BaSrAgSn [F-43m]
functional: DFT (r2SCAN)
remark: elastically unstable
density ρ: 5.52 g/cm3

Sn4Sb2AsSe [Fmm2]
functional: r2SCAN+rVV10
density ρ: 6.66 g/cm3

Sr2Mg4AlSn3 [P-4m2]
functional: DFT (r2SCAN)
density ρ: 4.01 g/cm3

monoclinic SrIrO3
functional: DFT (r2SCAN)
density ρ: 8.57 g/cm3

Gd5Ge3C [P63/mcm]
functional: DFT (r2SCAN)
density ρ: 8.06 g/cm3

Au4ZnGa2 [R-3m]
functional: DFT (r2SCAN)
density ρ: 13.5 g/cm3

HfZrNb2 [Cmm2]
functional: DFT (r2SCAN)
density ρ: 9.31 g/cm3

SrRhPdGe2 [I-4m2]
functional: DFT (r2SCAN)
remark: elastically unstable
density ρ: 7.56 g/cm3

LaPt2GaSi [P4/nmm]
functional: DFT (r2SCAN)
remark: elastically unstable
density ρ: 11 g/cm3

thortveitite-type zinc pyrovanadate
functional: DFT (r2SCAN)
remark: elastically unstable
density ρ: 4.30 g/cm3

AgGe2Te4 [P-42m]
functional: r2SCAN+rVV10
remark: elastically unstable
density ρ: 5.74 g/cm3

Sc4CoGa [C2/c]
functional: DFT (r2SCAN)
remark: elastically unstable
density ρ: 4.15 g/cm3

Ce(IO3)3 [P2_1/c]
functional: DFT (r2SCAN)
density ρ: 5.38 g/cm3
measured: Ce(IO3)3 (phase not stated): density = 5.35 g/cm³ (calculated X-ray density)

Ce3PdIn11 [P4/mmm]
functional: DFT (r2SCAN)
density ρ: 7.88 g/cm3

Ag3HfF7 [Cm]
functional: DFT (r2SCAN)
density ρ: 6.64 g/cm3

barium dioxide [Cmce]
functional: DFT (r2SCAN)
density ρ: 5.31 g/cm3
measured: BaO2 (tetragonal, I4/mmm): density = 5.43 g/cm³

MgZnMn4S8 [I-4m2]
functional: DFT (r2SCAN)
remark: elastically unstable
density ρ: 3.57 g/cm3

BaLa3(BO3)4 [R32]
functional: DFT (r2SCAN)
density ρ: 4.35 g/cm3

NH5FeP3O10 [C2/c]
functional: r2SCAN+U
density ρ: 2.45 g/cm3

Nd5Tl3 [I4/mcm]
functional: DFT (r2SCAN)
remark: elastically unstable
density ρ: 8.89 g/cm3

SrHfVO5 [C2/c]
functional: r2SCAN+U
remark: elastically unstable
density ρ: 5.82 g/cm3

glycine silver nitrate [P2_1/c]
functional: r2SCAN+rVV10
density ρ: 3.00 g/cm3

BaNi6As2 [P4/mmm]
functional: DFT (r2SCAN)
density ρ: 7.46 g/cm3

Sr2NiF8 [C2/m]
functional: r2SCAN+U
remark: elastically unstable
density ρ: 4.01 g/cm3